Crystal, Space group, Case, Theory, Result
orthorhombic Ga6AlSb7, Imm2, at 1.5 GPa, LAK, hole mass (harmonic mean over directions) 0.080 m_e
rhombohedral TiSi6C7, R3m, -1.5% biaxial strain in the (0001) plane, GGA-PBEsol, "hole mass (harmonic mean over directions) 0.824 m_e; energy relative to the unstrained cell 8.419 meV/atom; mean in-plane stress, positive in tension -8.562 GPa"
monoclinic ordered Hf0.5Zr0.5S2, P2/m, -2% biaxial strain in the (100) plane, PBE+D3(BJ), "hole mass (harmonic mean over directions) 0.392 m_e; energy relative to the unstrained cell 9.261 meV/atom; mean in-plane stress, positive in tension -3.533 GPa"
cubic ordered PbZr0.5Ti0.5O3, Fm-3m, -, PBE+U, hole mass (harmonic mean over directions) 0.481 m_e